First-principles data

| Formula | Space group | Case | Functional | Remark | Result |
|---|---|---|---|---|---|
| gas-phase reaction BH2(OMe) → BH(OMe) + H | - | - | PBE0-D3(BJ) | not checked against measurements | BDE_298 418.0 kJ mol⁻¹; entropy change of the reaction at 298 K and 1 bar 119 J/(mol K) |
| D023 Al3Zr(114) / 7 atomic planes of N-terminated rock-salt TiN(111) / D023 Al3Zr(114) junction | - | bottom layer first, surface-cell ratio 1:8:1, strain ≤ 3.6%, close-packed directions parallel, both leads aligned | r2SCAN meta-GGA | this method missed its lab check; an idealized interface | work of adhesion at the upper TiN/Al$_{3}$Zr interface 4.16 J/m² |
| polar Pca2₁ phase of Hf$_{0.5}$Zr$_{0.5}$O$_{2}$ with 6.25 cat.% Ge | - | ε$_{xx}$ = ε$_{yy}$ = -2% referred to the polar phase's (001) plane, this phase's own lowest-energy orientation, one SQS realization, Hf$_{15}$Zr$_{15}$Ge$_{2}$O$_{64}$ | GGA-PBEsol | not checked against measurements | energy relative to the polar o-phase (Pca2_1) film -10.4 meV per formula unit |
| polar Pca2₁ phase of Hf$_{0.5}$Zr$_{0.5}$O$_{2}$ with 18.8 cat.% Ge | - | zero stress, single Hf$_{13}$Zr$_{13}$Ge$_{6}$O$_{64}$ SQS, homogeneous polarization switching via Pbcm, O ions crossing the cation planes | HSE06 on r²SCAN+rVV10 geometries | not checked against measurements; the polar phase is strongly distorted | energy barrier for polarization reversal 240.0 meV per formula unit |
| isolated neutral Sb–Ta atom pair | - | lowest state identified, spin-unrestricted SCF | scalar-relativistic r²SCAN | - | expectation value of S² at a separation of 1.5 Å 2.49; expectation value of S² at a separation of 1.6 Å 2.72; expectation value of S² at a separation of 1.8 Å 2.01; expectation value of S² at a separation of 2 Å 2.01; expectation value of S² at a separation of 2.2 Å 2.04; expectation value of S² at a separation of 2.4 Å 2.18 |
| scission of surface-bound CCHC into surface-bound CHC and a carbon adatom on Ru(10$\bar{1}$5) | - | - | RPBE//rev-vdW-DF2 | not checked against measurements | reaction energy relative to isolated adsorbed species, without coadsorbate interactions -0.70 eV |
| monoclinic Ga$_{2}$O$_{3}$ | - | iron atom occupying a gallium lattice site, at the 4i position with 6 O nearest neighbours at 2.00 Å on average | HSE06 hybrid DFT | a charge may not be stable; a further charge may be stable; the carriers may be the host's own; this method missed its lab check | maximum stable charge state 2 e |
| reaction Pt(MeCp)(CH2)(CH3)2* → Pt(MeCp)(CH3)2* + CH2* on Pt(111) | - | - | rev-vdW-DF2 | this method missed its lab check | intrinsic activation energy of the surface step, from the adsorbed reactant 0.22 eV |
| φ-AgIn$_{2}$ | I4/mcm, #140 | - | r²SCAN with spin–orbit coupling + Boltzmann transport | the same calculation in r2SCAN missed its lab check | phonon-limited electrical resistivity along a at 373 K 16.7 μΩ·cm; c-axis phonon-limited resistivity at 373 K 18.3 μΩ·cm; directionally averaged electron-phonon resistivity at 373 K 17.2 μΩ·cm |
| 6-fold site of α-AlF$_{3}$(01$\bar{1}$2) | - | ligand transfer F* + AlCl(CH3)2 → CH3* + AlFCl(CH3), which hands CH3 to a top Al atom (originally bonded to 6 F), simulation cell with a 1.92 nm² cross-section parallel to the surface | HSE06-D3(BJ)//r²SCAN+rVV10 | not checked against measurements | adsorption energy of the reactant in the initial state, negative when bound -2.14 eV; reaction energy ΔE = E(separated products) − E(separated reactants) 0.13 eV; reaction energy with products still adsorbed, relative to the separated reactants -2.60 eV; desorption energy of the gaseous reaction product 2.73 eV |
| Si dangling bond (backed by one Ge, one O and one Si) with P in place of the Si near the interface of HfO2/SiO2 on Si0.75Ge0.25(001) strained to Si | - | Si$_{0.75}$Ge$_{0.25}$ side, 0.6 Å from interface 1, i.e. the upper (001) face of Si$_{0.75}$Ge$_{0.25}$ meeting SiO$_{2}$ | HSE06 hybrid DFT | one site in one model; shallow levels aren't counted | sole stable charge state within the Si$_{0.75}$Ge$_{0.25}$ band gap 0.00 e |
| Hf-doped β-Ga$_{2}$O$_{3}$ (C2/m, 4.17% of Ga sites substituted, 1.6×10²¹ cm⁻³) | - | periodic supercell, dopant charge state q = 0, site next to 6 O, undoped r2SCAN cell parameters, site point group m, SOC not included | LAK on r²SCAN geometries | the same calculation in HSE06 missed its lab check | calculated doping-induced band gap change between the host-like band edges 0.118 eV |
| cubic BN | F$\bar{4}$3m, #216 | γ-line for a rigid shift of 1/2[1$\bar{1}$0] on the (111) plane, shuffle-type slip, both in-plane axes elongated by 2% | PBEsol on r²SCAN geometries | not checked against measurements | unstable stacking energy, atoms relaxed laterally as well as along the fault normal 6627 mJ/m² |
| Ni(111) + 1.6 Cl/nm² (adsorbed on the bare surface) | - | removal of one surface atom as Ni(g), simulation cell with a 0.62 nm² cross-section parallel to the surface | RPBE//r²SCAN+rVV10 | not checked against measurements; an upper bound; its electronic state is in doubt | lowest removal energy found among the sites, with any ligands supplied by the surface 4.94 eV |
| β-Si$_{3}$N$_{4}$(0001) with NH$_{2}$ and NH coverages of 6.0 and 6.0 nm⁻² | - | band of the Si-N stretch of NH2 bonded to Si (mixed with the motion of the slab's own bonds; one mode per cell) at the reacting site after the step N-H* + SiMe3(NMe2) → N-SiMe2(NMe2)* + CH4, cell covering 1.5 square nanometres | GGA-PBEsol | the product may have lower forms | mean bond distance of the stretching bonds 1.723 Å |
| GaN (wurtzite), Sr content 8.33% and Si content 8.33% of cation sites | - | fully relaxed, single Ga$_{40}$Sr$_{4}$Si$_{4}$N$_{48}$ SQS | HSE06 hybrid DFT | the same calculation in r2SCAN+rVV10 missed its lab check | ε$_{∞}$,⊥ 5.16; high-frequency dielectric constant parallel to the c axis 5.31 |